Simulation summary

## BaTa2O3(AsO4)2 (No. 8)
DD-r²SCANH with spin-orbit coupling results
calculated E_gap: 6.09 eV

## MoO2Cl2 (molybdenum dichloride dioxide) (No. 9), (100) slab
HSE06, with the vacuum from r²SCAN+rVV10 results
HSE06 ionization potential: 8.87 eV
EA (HSE06, most stable surface): 5.71 eV

## Si–Si(O) dimer terminated by H2N (left) and H (right)
PBE results
strain and crowding energy E_strain+crowding: 1.10 eV per dimer

## AlSb on Ga3InSb4 at +0% strain, cation first
VASP (LAK) results
remark: positive if it keeps its carrier in the second material
valence band offset: 0.458 eV
offset between the conduction band minima: 0.687 eV